DFT results

We ran DFT-r2SCAN on MgNiGa5 [P4/mmm] and found that its nearest-neighbour bond length d(Ni–Ga) is 2.47 Å, its Ga–Ga nearest-neighbor distance is 2.63 Å and its nearest-neighbour bond length d(Mg–Ga) is 2.85 Å.